First-principles data

At the GGA-PBE level, ZrPtGa [Pnma, No. 62] shows a net magnetic moment μ of 0.0 μB/atom.

At the HSE level, HfSnO4 [Pnc2, No. 30] shows a net magnetic moment μ of 0.0 μB/atom.

According to r²SCAN, Ba2AgRuO5 [P4/mmm, No. 123] has a net magnetic moment μ of 0.0 μB/atom.

According to r²SCAN, RbKFe2S4 [C2, No. 5] has a net magnetic moment μ of 0.0 μB/atom.

At the r²SCAN level, Rb3Au2 [P4/mbm, No. 127] shows a net magnetic moment μ of 0.1 μB/atom.

At the r²SCAN level, LaZrGe [I4/mmm] shows a net magnetic moment μ of 0.5 μB/atom.

According to HSEsol, ZrSnTe [P4/nmm, No. 129] has a net magnetic moment μ of 0.0 μB/atom.

At the r²SCAN level, Rb4Ge9 [I4mm, No. 107] shows a net magnetic moment μ of 0.0 μB/atom.